Simulation summary

formula  symmetry  case  functional  remark  result
tetragonal GaGeIr2Sr2  No. 99  -  r²SCAN+SOC  -  density of states N(E) averaged over approximately E_F ± 0.4 eV 0.465 states/eV per atom
La2Pt3SnSi4  C222  Ga substituting for Si (site 2 of 3), 1 in 12  AM05  -  density of states N(E) averaged over approximately E_F ± 0.4 eV 0.329 states/eV per atom
trigonal CuNi3Ti2  No. 164  neutral Cu monovacancy, 36-atom simulation cell  vdW-DF2  -  density of states N(E) averaged over approximately E_F ± 0.4 eV 0.906 states/eV per atom
Y3Cu7Zn2  C2/m  -  DFT (r2SCAN)  -  density of states N(E) averaged over approximately E_F ± 0.4 eV 0.539 states/eV per atom
trigonal N2Sc3Sn2Zr  No. 156  neutral N monovacancy (next to 3 Sc and 3 Zr), 32-atom simulation cell  DFT (LDA)  -  density of states N(E) averaged over approximately E_F ± 0.4 eV 0.444 states/eV per atom
full-Heusler Co2GeMn  -  Ir on the Mn site, doped with 25% iridium  DFT-PBEsol  -  density of states N(E) averaged over approximately E_F ± 0.4 eV 0.598 states/eV per atom; spin polarisation near the Fermi level 1.89 %; total spin magnetic moment of the cell 18.61 μB; largest on-site spin moment 3.073 μB
orthorhombic AgAu4Pt  No. 65  -  r²SCAN+D3(BJ)  -  density of states N(E) averaged over approximately E_F ± 0.4 eV 0.276 states/eV per atom
tetragonal AlSi2Ta5  No. 140  neutral H in an interstitial position, 32-atom simulation cell  DFT-PBEsol  -  density of states N(E) averaged over approximately E_F ± 0.4 eV 0.285 states/eV per atom
tetragonal Mg2Pt9Zr  No. 123  -  DFT (r2SCAN)  -  density of states N(E) averaged over approximately E_F ± 0.4 eV 0.666 states/eV per atom
NbMo3C2N2  P-6m2  -  r²SCAN+D3(BJ)  -  density of states N(E) averaged over approximately E_F ± 0.4 eV 0.248 states/eV per atom
2H-S2Ta  -  Sn on the Ta site, 1 out of 8  optB88-vdW  doubtful: the cells may differ in a second way, such as a distortion that only some of them made, so their differences needn't come from the stated change  density of states N(E) averaged over approximately E_F ± 0.4 eV 0.525 states/eV per atom
rhombohedral IrLiO6Sr3  No. 167  Fe on the Ir site, 1 out of 4  DFT (r2SCAN)  -  density of states N(E) averaged over approximately E_F ± 0.4 eV 0.276 states/eV per atom; spin polarisation near the Fermi level -95.97 %; total spin magnetic moment of the cell 9 μB; largest on-site spin moment 2.442 μB